Simulation summary

With r2SCAN meta-GGA, we obtain for NaAu2AlF6 [R-3] a static dielectric constant of 9.6.

With DFT (PBEsol), we obtain for BeCdSe2 [P-4m2] a static dielectric constant of 10.1.

With DFT (PBEsol), we obtain for YGa4ScN6 [P3m1] a static dielectric constant of 12.6.

With DFT-LDA, we obtain for KTaO3 [Pm-3m] a static dielectric constant of 128.7. Measurements on KTaO3 (Pm-3m) find a static permittivity of 242 (cubic perovskite).

Calculations on RbKSeS [P3m1] with DFT (PBEsol) yield a static dielectric constant of 6.1.

With r2SCAN meta-GGA, we obtain for YOF [P21/c] a static dielectric constant of 9.9.

Calculations on ZnAlBO4 [I-4] with r2SCAN+D4 yield a static dielectric constant of 6.7.

Calculations on CdTe [P42/mnm] with SOGGA11 yield a static dielectric constant of 9.2. Experiment gives CdTe (zincblende, F-43m) a static permittivity of 10.2 (300 K).